Simulation summary

compound & space group & theory & volume [Å³/atom] \\
\hline
YGaCu₂Te₄ & P2/m & optPBE-vdW & 28.1 \\